Calculated properties

Calculations on Cd₃SeSTe in C222₁ with DFT-HSE06 yield a D_calc of 5.362 g cm⁻³, a mean nearest-neighbor separation of 2.627 Å, a lattice parameter a of 6.211 Å, a b-axis lattice constant of 18.49 Å, a c-axis length of 6.210 Å and an average distance between Se and its 4 nearest neighbours of 2.679 Å.
With DFT-r2SCAN, we obtain for Na2MgZnSbAs in Pmm2 a highest Gamma-point phonon wavenumber of the calculated cell of 271.4 cm^-1.
With r2SCAN+D4, we obtain for ZnSiN₂ in R3m a directionally averaged hole effective mass (harmonic mean) of 0.689 m_e.
With SOGGA11, we obtain for CaAlGaSe₄ in Ama2 (remark: doubtful) a directionally averaged hole effective mass (harmonic mean) of 0.618 m_e.
Calculations on AgAuCuVTe₄ in P222 with DFT (LDA) yield a directionally averaged hole effective mass (harmonic mean) of 0.345 m_e.
Calculations on NbW in Imma with r2SCAN+rVV10 yield a density of states N(E) averaged over approximately EF ± 0.4 eV of 0.694 states/eV per atom.
Calculations on HfTi₃Zr₄N₂ in Fmmm with DFT-r2SCAN yield a density of states N(E) averaged over approximately EF ± 0.4 eV of 0.875 states/eV per atom, a highest Gamma-point phonon wavenumber of the calculated cell of 527.5 cm^-1 and an E_mix (ref. Hf₂Zr₂N and Ti₂Zr₂N, both P4/mmm) of 5.920 meV per atom.
With DFT-r2SCAN, we obtain for Pd₄Ni in I4/mmm an elastic stiffness coefficient c13 of 164.3 GPa, an elastic stiffness coefficient c33 of 230.9 GPa, an elastic stiffness coefficient c44 of 89.21 GPa, a largest local spin magnetic moment μ_spin of 1.101 μ_B, a Poisson's ratio (Voigt–Reuss–Hill average) of 0.345 and a longitudinal sound velocity vl (polycrystalline) of 4.891 km s⁻¹.
With DFT-PBEsol, we obtain for IrAu₃ in Pm-3m a bulk resistivity at room temperature of 14.0 μΩ-cm.
With DFT-r2SCAN, we obtain for Ag₂HgGeS₂Te₂ in C2 (-4.5% axial strain in the [010] direction) (remark: without LO-TO splitting) a maximum zone-center phonon frequency (no LO-TO splitting) of 358 cm^-1.
Calculations on ZrHf₂S₂Se₄ in C2/m with r2SCAN+rVV10 yield a lowest q = 0 optical phonon frequency ν_opt (minus sign if imaginary) of 55.57 cm^-1.
With SevenNet-0 (machine-learned potential), we obtain for MgCd5S4Se2 in Cm a K0 of 48 GPa.